Calculated properties

bare InP (001) slab with a mixed-dimer 2×4 reconstruction, reaction H2S(g) → SH* + H* (dissociative adsorption; SH goes to the In atom and H to the P atom) at the two atoms of one dimer (bare In and bare P), A = 2.77 nm² per surface cell; transition-state theory on RPBE//r2SCAN+rVV10 (remark: r2SCAN+rVV10 missed its lab check on barriers); base-10 logarithm of the per-site rate (s⁻¹, per free site) of barrier crossing from the gas at 1 Torr and 400 °C: 1.5; base-10 logarithm of the per-site rate (s⁻¹, per free site) of barrier crossing from the gas at 1 Torr and 550 °C: 1.7; base-10 logarithm of the per-site rate (s⁻¹, per free site) of barrier crossing from the gas at 1 Torr and 700 °C: 1.9
wurtzite-structure Al₀.₆₇Sc₀.₃₃N with 16.7% of its cation sites occupied by B, film orientation (0001), -3% biaxial strain, Al₂₄Sc₁₆B₈N₄₈ simulation cell, one quasi-random structure; DFT-LDA (remark: not checked against measurements); longitudinal bulk acoustic wave velocity along the c axis, open circuit: 8.82 km s⁻¹
beta-Ga2O3 (space group C2/m), C on O's site next to interstitial H, charge +1, at a 3-fold site of O, C1 symmetry, atom: the defect's C, with 1 O and 3 Ga as neighbours; r²SCAN; on-site force constant along the stiffest axis (all other atoms fixed): 28.1 eV/Å²; middle eigenvalue of the on-site force-constant matrix with all other atoms held fixed: 23.8 eV/Å²; minimum principal value of the onsite force-constant tensor Φii (all other atoms clamped): 14.7 eV/Å²
Al(N(CH₃)₂)2I* → Al(N(CH₃)₂)2* + I* on the Al-terminated θ-CuAl₂(001) surface; r2SCAN+rVV10//rev-vdW-DF2 (remark: this method puts whole depositions too far uphill); reaction energy E_rxn, non-interacting separate adsorbates: 0.44 eV
Cl occupying the oxygen site in underdense a-InGaZnO₄ (ρ = 5.24 g cm⁻³), O site, originally CN = 3 with r(O–Ga) = 1.84, 1.84 Å and r(O–Zn) = 2.04 Å; DD-PBE0 (remark: a learned potential made the glass; not checked against measurements; one site in one model); reaction energy for filling the oxygen vacancy with ½Cl₂ (charge state 0 → +1, Fermi level at the CBM, negative if favorable): -1.02 eV; reaction energy for filling the oxygen vacancy with ½Cl₂ (charge state +2 → +1, Fermi level at the CBM, negative if favorable): -2.93 eV
bare Pt(111), reaction MoO2Cl2 → MoO2Cl* + Cl* at a full inhibitor layer of (dimethylamino)trimethylsilane (bound by SiMe3(NMe2) → SiC5H14N* + ½ H2; 1.8 per nm²), 1.67 nm² cell, gas at 10 Pa; transition-state theory on r2SCAN+rVV10 (remark: not checked against measurements; with estimated vibrations); log10 kr (reverse reaction, kr in s⁻¹) at 400 °C: 11.7; log10 of the site-normalized forward reaction rate in s⁻¹ at 400 °C, treating the reaction as irreversible: 4.2
beta-silicon nitride, nearest-neighbor B_{Si}–B_{Si} pair, charge -1, spin 1/2, about Cs symmetry, nucleus: N with 1 B at 1.59 Å and 2 Si at 1.73 Å, 2.65 Å from the atom with the most spin, mean of 2 alike; HSE; a_iso(¹⁴N): 3.26 MHz; b(¹⁴N) in A∥ = a + 2b: 1.15 MHz; ¹⁴N quadrupole coupling constant e²qQ/h: -2.65 MHz; EFG asymmetry parameter η: 0.39; spin-up minus spin-down electron count in the atom's Voronoi cell: 0.017 electrons; s-orbital spin population in the atom's PAW sphere: 0.001 electrons
monoclinic hafnium oxide (space group P2₁/c), nearest-neighbor Al_{Hf}–F_{O} pair, most stable geometry for each charge state; r²SCAN (remark: not checked against measurements); lowest principal elastic dipole moment at charge 0 (positive sign: defect expands the lattice): -10.7 eV; second-largest principal component of the elastic dipole tensor for charge state 0 (positive if the defect expands the lattice): -4.8 eV; highest principal component of the elastic dipole tensor, P_max (charge state 0, positive for expansion of the host): 0.9 eV